Crystal  Symmetry  Theory  Result
Ge2WO5  P1  r2SCAN  calculated least direct gap 1.29 eV
Cs4 In1 Na1 Sn3  Cc  HSE06  calculated least direct gap 1.16 eV; calculated band gap with spin-orbit coupling 1.01 eV
Cl2 Mo5 O14  Cm  HSE06  calculated least direct gap 2.82 eV
Mn4 Si1 Te2  I4/mmm  HSE06  calculated least direct gap 1.12 eV; calculated band gap with spin-orbit coupling 0.95 eV